First-principles data

With HSE06-D3(BJ) on r²SCAN+rVV10 geometries, we obtain for monolayer H-MoSTe (S-Mo-Te from bottom to top) on monolayer MoSe2 with AbA BaB stacking (sites lettered from the bottom, anions in capitals, strained to a common lattice) (remark: not checked against measurements) a potential step (top vacuum minus bottom vacuum) of 1541.6 mV.
With binary-encounter-Bethe (BEB) theory on Hartree-Fock orbitals with an ωB97M-V threshold, we obtain for gaseous SH (name: sulfanyl radical) (remark: not checked against measurements) a Maxwellian-averaged ionization rate coefficient at an electron temperature of 2 eV of 1.2e-16 m³/s, a Maxwellian-averaged ionization rate coefficient at an electron temperature of 3 eV of 1e-15 m³/s, a Maxwellian-averaged ionization rate coefficient at an electron temperature of 5 eV of 6.5e-15 m³/s and a Maxwellian-averaged ionization rate coefficient at an electron temperature of 10 eV of 3.2e-14 m³/s.
With PBE0-D3(BJ)//ωB97X-D3(BJ), we obtain for the reaction TaF4(NH2)(g) → TaF4(g) + NH2(g) (remark: not checked against measurements) a bond dissociation energy at 0 K of 4.13 eV.
With rev-vdW-DF2//r²SCAN+rVV10, we obtain for MoO2Cl2 adsorbed on a full inhibitor layer of bis(dimethylamino)dimethylsilane (bound by SiMe2(NMe2)2 + H* → SiC4H12N* + C2H7N; 2.0 per nm²) on amorphous TiO2 with 4.1 OH per nm² (1.46 nm² cell) (remark: not checked against measurements; one patch of a glass that a learned potential made) an E_ads of the molecule (negative = bound) of -0.89 eV.